Crystal	Space group	Case	Theory	Remark	E$_b$ (positive if bound) [eV]
Ir (iridium)	Fm$\bar{3}$m, cubic	substitutional-interstitial Mn-C pair (Mn on the Ir site), cell with 108 lattice sites, defect–defect distance 3.37 Å, 3 bridging host atoms, C 6-fold coordinated to Ir	RPBE on rescaled r²SCAN geometries	not checked against measurements	0.130